First-principles data

pristine Si0.5Ge0.5(100) with buckled dimers in a p(2×2) arrangement, F atom (bonded to Si of the surface; F-surface Si 1.61 Å) of reacted XeF2 (split into Xe (with no bond to the surface) and 2 × F (on Si)), coverage 0.82 per nm² / HSE06 ΔSCF on r²SCAN+rVV10 geometries (remark: not checked against measurements; one random arrangement of the alloy; other products may be lower) / core-level F 1s binding-energy shift (relative to F bonded to Xe in gaseous XeF2) -0.94 eV
monoclinic HfO2, F_O-Zr_Hf complex, charge +1, on the O site with 3 Hf at 2.04 to 2.14 Å, atom: F with 2 Hf at 2.15 to 2.18 Å, 1 Zr at 2.30 Å and 6 O at 2.50 to 2.78 Å, part of the defect / PBEsol ΔSCF on r²SCAN geometries (remark: such values missed their lab check, which had only other elements) / core-level F 1s binding-energy shift (relative to F on O's site at charge +1) -0.04 eV
bare InP(110), F atom (in F3S, which has no bond to the surface; bonded to S; F-S 1.53 Å) of reacted SF6 (split into F3S (with no bond to the surface), 2 × F (on In) and F (on P)), coverage 0.68 per nm² / r²SCAN ΔSCF on r²SCAN+rVV10 geometries (remark: not checked against measurements; other products may be lower; less sure, as electrons probably drifted into a level that the hole pulls down; a charge-transfer final state, so the main line may lie higher) / core-level F 1s binding-energy shift (relative to F bonded to S in gaseous SF6) -1.61 eV / final-state (screening) part of the F 1s shift (relative to F bonded to S in gaseous SF6) -2.45 eV
bare Ge(100), with buckled dimers (p(2×2)), F atom (bonded to C; F-C 1.37 Å; one of 4 alike) of intact adsorbed hexafluorobutadiene, coverage 0.78 per nm² / HSE06 ΔSCF on r²SCAN+rVV10 geometries (remark: not checked against measurements) / core-level F 1s binding-energy shift (relative to F bonded to C in gaseous C4F6, F-C 1.31 Å) -3.76 eV